DFT results

HSE06 predicts that the (100) AgPSe surface in Pnma (6.1 Å film) has a DOS near E_F (about ±0.2 eV) of 0.097 states/eV per atom. PBEsol predicts that Ta4NbW3Ir2 in Amm2 (remark: doubtful: it relaxed to a cell whose proportions differ from the given one's by over 8%) has a DOS near E_F (about ±0.4 eV) of 0.683 states/eV per atom, a max. Γ phonon freq. (computed cell) of 245.8 cm⁻¹ and an E_mix (ref. Ta2W2Ir and Ta2Nb2Ir, both I4/mmm) of -21.21 meV/atom. LDA predicts that As substituting for Cr in rock-salt CrN in Fm-3m (1 in 16) (remark: not the ground state; doubtful: it includes the strain energy of another functional's geometry) has a substitution energy of 2.9 eV. r2SCAN gives NiZnGa in Pmmm a DOS near E_F (about ±0.4 eV) of 0.358 states/eV per atom. r2SCAN+rVV10 predicts that Hg substituting for Cu in stannite Cu2CdSnS4 in I-42m (1 in 8) has a substitution energy of 1.4 eV. PBEsol predicts that CaLaIr4AsP3 in Imm2 has a DOS near E_F (about ±0.4 eV) of 0.450 states/eV per atom. PBEsol gives the (110) Nb8Au surface in I4/mmm (13.7 Å film) a DOS near E_F (about ±0.2 eV) of 1.139 states/eV per atom. PET-MAD-S 1.6+D3(BJ) (machine-learned potential) predicts that Al5InGa2P2As6 in Cm has an E_f of -0.5 eV per atom. r2SCAN+rVV10 predicts that neutral P_{V} (site 2 of 2) in VPO4F in P-1 (28-atom cell, from the pure elements) has a ΔE_f of 3.0 eV. HISS predicts that Zn2InMg in P-1 has a computed bandgap of 0.0 eV. PET-OMat-S (machine-learned potential) predicts that Ta10AlZn in C2/m has a Voigt–Reuss–Hill shear modulus of 50.66 GPa, an E_VRH of 138.6 GPa, a max. Γ phonon freq. (computed cell) of 305.1 cm⁻¹, an E_mix (ref. Ta5Al and Ta5Zn, both Cmmm) of -1.838 meV/atom, a ν (Hill average) of 0.368 and an aggregate compressional wave velocity V_P of 4.043 km/s. optB88-vdW gives the (110) RuRh2Pd surface in P4/mmm (5.7 Å film) (remark: doubtful: it includes the strain energy of another functional's geometry) a surface energy σ of 2.5 J m-2. HSE06 predicts that SnSiGeSe6 in C2 has an average volume per atom of 29 Å3/atom. LDA predicts that the (110) surface of ScNbCo2 in P4/mmm (8.6 Å film) has a net magnetic moment μ of 0.0 Bohr magnetons per atom. PBEsol gives the (110) surface of Sn3GeSe4 in P2/c (10.5 Å film) an E_vac − E_CBM of 3.7 eV. r2SCAN+SOC gives Zr4TiN5 in I4/m (remark: doubtful: it includes the strain energy of another functional's geometry) an E_f of -1.9 eV per atom. r2SCAN+D3(BJ) gives a sheet of gallium telluride in R-3m (1 layer) an E_vac − E_CBM of 3.7 eV. optPBE-vdW predicts that Rh3Ni in I4/mmm (remark: doubtful: it includes the strain energy of another functional's geometry) has an E_f of 0.0 eV per atom. SevenNet-l3i5 (machine-learned potential) predicts that Cd2OSe in Pnma has an average volume per atom of 21 Å3/atom. MACE-MPA-0 (machine-learned potential) gives CoSe2 in C2/m an E_f of -0.3 eV per atom. Experimentally, CoSe2 (phase not stated) has a formation enthalpy of -105.5 kJ/mol (298 K). PBEsol predicts that neutral V_{Co} in Co4InSe8 in F-43m (26-atom cell) has a DOS near E_F (about ±0.4 eV) of 0.642 states/eV per atom. MACE-MPA-0 (machine-learned potential) predicts that the (001) SrOsO3 surface in C2/m (16.4 Å film) has a surface energy σ of 1.1 J m-2. MS-B86bl gives neutral Cu_{i} in sodium peroxide in P6_3/mmc (32-atom cell) a total magnetization of the cell of 1 μB and a highest spin moment of any atom of 0.281 μB. MS-PBEl predicts that a (110) film of lithium chloride (about 12 Å thick, with Cu for the outermost Li) has an ionization energy of 6.6 eV. MS-B86bl predicts that the (11-20) surface of Na3SmBr6 in R-3 (3.7 Å film) has a highest spin moment of any atom of 5.097 μB. LDA gives the (11-20) Al5As3Sb2 surface in R3m (4.1 Å film) (remark: doubtful: it includes the strain energy of another functional's geometry) a surface energy σ of 0.6 J m-2. r2SCAN predicts that As substituting for Te (site 1 of 4) in Cd10SSe5Te4 in P1 (1 in 8) has a lattice parameter a of 4.405 angstrom, a lattice parameter b of 7.640 angstrom, a c-axis length of 18.33 angstrom, a mean distance between the dopant and its 4 nearest neighbours of 2.598 angstrom and a volumetric strain based on volume per atom of -1.217 %. mBEEF gives Ca8Ir8SO27 in C2 a DOS near E_F (about ±0.4 eV) of 0.695 states/eV per atom. r2SCAN+SOC predicts that the (010) surface of Ba2Pt2In in C2/c (6.2 Å film) has a DOS near E_F (about ±0.2 eV) of 0.598 states/eV per atom. PBEsol gives neutral V_{Sb} in YZnSbO in P4/nmm (32-atom cell) (remark: doubtful) a total magnetization of the cell of 0.313 μB and a highest spin moment of any atom of 0.021 μB. PBEsol predicts that F substituting for N (next to 2 Hf, 2 Ti and 2 V) in Hf2Ti3VN6 in Pm (1 in 12) (remark: doubtful: the cell isn't fully relaxed) has a DOS near E_F (about ±0.4 eV) of 0.506 states/eV per atom, a total magnetization of the cell of 0.000 μB and a highest spin moment of any atom of 0.000 μB. HSE06 gives neutral V_{Zr} in Zr6NO in P-31c (32-atom cell) a DOS near E_F (about ±0.4 eV) of 0.505 states/eV per atom.